Calculated properties

When *PH3 → *PH2 + *H on CoSi2(111) (Si-terminated) is calculated with rev-vdW-DF2, the d(P–H) at the transition state for the bond being cleaved is 1.77 Å, the rigid-slab imaginary frequency at the first-order saddle point, given as a positive number is 749 cm⁻¹, the net charge on the adsorbate at the saddle point (Bader partitioning) is -0.29 e and the ZPE correction to E_a,fwd is -0.13 eV.